## NiSi (Pnma), free-standing 3 nm thick (010) film, 18 atomic layers, 300 K, current along [001]
r²SCAN results
remark: not checked against measurements
conductance per unit width in the ballistic limit (Fermi energy shifted by -0.2 eV): 16.0 G₀/nm
conductance per unit width in the ballistic limit (Fermi energy shifted by -0.1 eV): 15.5 G₀/nm
conductance per unit width in the ballistic limit (Fermi energy shifted by +0.1 eV): 16.9 G₀/nm
conductance per unit width in the ballistic limit (Fermi energy shifted by +0.2 eV): 17.2 G₀/nm

## monolayer of MoS2, recoil ejection of S from the surface, kick 50° from the outward normal at a random open azimuth to the S atom, which has 3 S-Mo bonds to the surface and is outermost, 1.40 nm² cell at 0 K
r2SCAN molecular dynamics results
remark: not checked against measurements
estimated outward kinetic energy E_k retained by the sulfur atom after ejection by a recoil of 12.22 eV: 0.05 eV
estimated outward kinetic energy E_k retained by the sulfur atom after ejection by a recoil of 12.89 eV: 0.37 eV
estimated outward kinetic energy E_k retained by the sulfur atom after ejection by a recoil of 13.6 eV: 0.66 eV

## OSiO surface species on a CoSi2(111) slab with silicon termination
RPBE//rev-vdW-DF2 results
remark: the same calculation in rev-vdW-DF2 missed its lab check
ΔE_f (vs. H2O(g), SiH4(g), H2(g)): -1.57 eV

## Ti-doped polar orthorhombic ZrO2 (Pca2₁) with Ti on 25% of cation sites, no applied stress, random alloy modelled by one Zr24Ti8O64 SQS, single-domain, axis convention: 1 the longest axis, 3 parallel to P on the fluorite-referenced branch
r2SCAN+rVV10 results
C33 (clamped-ion): 435 GPa

## amorphous Al2O3 with 7.2 OH per nm², reaction O-[C4H12NSi]* + MoO2Cl2 → O-MoOCl2(O[C4H12NSi])* at a full inhibitor layer of bis(dimethylamino)dimethylsilane (bound by SiMe2(NMe2)2 + H* → SiC4H12N* + C2H7N; 1.8 per nm²), less one molecule per cell,, 1.11 nm² cell, gas at 10 Pa
transition-state theory on rev-vdW-DF2//r2SCAN+rVV10 results
remark: not checked against measurements; an unconfirmed saddle; one patch of a glass that a learned potential made; other bonds change too; the product can fall back, so it assumes a further step that takes 1 s; the slab has a lower form; with estimated vibrations
log10 of net reaction events per site per second at 250 °C, disregarding competing reactions: -5.4
log10 of net reaction events per site per second at 400 °C, disregarding competing reactions: -7.3
log10 of net reaction events per site per second at 550 °C, disregarding competing reactions: -8.5

## the gas-phase reaction HCOOH → H2O + CO
r2SCAN+rVV10//PBE0-D3(BJ) results
remark: the same calculation in ωB97M-V missed its lab check on main-group barriers
ΔH‡_298 (single step): 270.4 kJ/mol

## ion-pair production in the gas phase (e + PHCl → PCl⁺ + H⁻ + e)
PBE0-D3(BJ)//ωB97X-D3(BJ) results
remark: not checked against measurements
thermodynamic threshold energy at 0 K: 11.65 eV

## gas-phase EI fragmentation AlBr3(CO) + e⁻ → [AlBr2(CO)]⁺ + Br + 2e⁻
ωB97M-V//ωB97X-D3(BJ) results
remark: not checked against measurements
thermodynamic threshold energy at 0 K: 11.13 eV

## gas-phase reaction TaCl4(OiPr) → TaCl4 + OiPr
a collision-limit estimate on PBE0-D3(BJ) results
remark: not checked against measurements
maximum possible log10 k∞ at 200 °C, k∞ in s⁻¹: -23.2
maximum possible log10 k∞ at 300 °C, k∞ in s⁻¹: -15.7
maximum possible log10 k∞ at 400 °C, k∞ in s⁻¹: -10.5

## TiTaN2 (I41/amd), Ni migration by the vacancy mechanism, an ordered alloy, on N's site, paired with a vacancy of N
RPBE on r2SCAN geometries results
remark: the same calculation in r2SCAN missed its lab check; diffusion in real samples may be far faster
equilibrium-vacancy diffusion activation energy with the chemical potential set by N2: 3.64 eV

## dissociation of adsorbed Al(CH3) into adsorbed Al and CH3 on the Ni(111) surface
rev-vdW-DF2 results
Al-C separation at the saddle point for the dissociating bond: 2.55 Å
TS imaginary mode frequency with a frozen slab (absolute value): 96 cm⁻¹
Bader charge on the adsorbate in the transition state (net): 0.82 e
ZPVE correction to the forward barrier height: -0.04 eV

## La-doped m-ZrO2 (P21/c), 6.25 cat% La, with 1.56% compensating O vacancies, epitaxially strained to the (001) plane of the polar phase at 0% biaxial strain, in its own lowest-energy orientation, single Zr30La2O63 SQS
r2SCAN+rVV10 results
effective coordination number of La: 6.1
mean interatomic distance from La to its bonded neighbors: 2.365 Å
effective coordination number of Zr: 6.6
mean interatomic distance from Zr to its bonded neighbors: 2.141 Å
effective coordination number of O: 3.3
mean interatomic distance from O to its bonded neighbors: 2.146 Å